Simulation summary

gaseous CF3S
functional: ωB97M-V//ωB97X-D3(BJ)
remark: not checked against measurements
adiabatic electron affinity (EA_a): 3.33 eV

gaseous TiF3(NHMe2), name: (dimethylamine)trifluorotitanium
functional: ωB97M-V//ωB97X-D3(BJ)
remark: not checked against measurements; a ground state's spin is unsure; spin-contaminated
adiabatic electron affinity (EA_a): 0.06 eV

gaseous ZnHPh, name: hydrido(phenyl)zinc
functional: r2SCAN-D4//ωB97X-D3(BJ)
remark: not checked against measurements; the ion is at best metastable
adiabatic electron affinity (EA_a): -0.09 eV
vertical detachment energy (VDE) of the anion: 0.73 eV

gaseous AlMe(OMe)2, name: dimethoxo(methyl)aluminium
functional: r2SCAN-D4//ωB97X-D3(BJ)
remark: not checked against measurements; the ion is at best metastable
adiabatic electron affinity (EA_a): 0.12 eV
vertical detachment energy (VDE) of the anion: 1.03 eV